DFT results

When K$_{3}$TaSe$_{5}$ [P2$_{1}$] (treated as non-magnetic) is calculated with r²SCAN+rVV10, the E$_{f}$ is -1.12 eV per atom.

When K$_{3}$NBr$_{6}$ [C2/m] is calculated with DFT (r2SCAN), the theoretical density is 2.92 g cm⁻³, the decomposition energy (negative if stable) is 10 meV/atom and the cohesion energy is 2.74 eV per atom.

When LiOsWO$_{6}$ [P4$_{2}$nm] is calculated with DFT (r2SCAN), the decomposition energy (negative if stable) is 38 meV/atom.

When SrIn$_{2}$P$_{2}$ [P6$_{3}$/mmc] is calculated with r²SCAN+rVV10, the elastic shear modulus is 38 GPa and the E is 94 GPa.

When Ni$_{2}$TiTcO$_{6}$ [R$\bar{3}$] (transition: Néel) is calculated with PBE linear response, mean field, the mean-field Néel temperature T_N from linear-response theory is 825 K.

We ran DFT (r2SCAN) on FrCsSe$_{2}$ [P$\bar{6}$2m] and found that its average volume per atom is 46.6 Å³ per atom.

When Ti2Co2Pt [Cmcm] is calculated with DFT (r2SCAN), the E$_{f}$ is -0.51 eV per atom.

When MnVBr6 [R-3] is calculated with r²SCAN+U+rVV10, the average volume per atom is 25.9 Å³ per atom.